Computed values

[r2SCAN+rVV10] VLi2O2N (space group No. 12): D_calc = 2.86 g cm⁻³, decomposition energy (negative if stable) = 26 meV atom⁻¹, atomization energy per atom = 5.15 eV per atom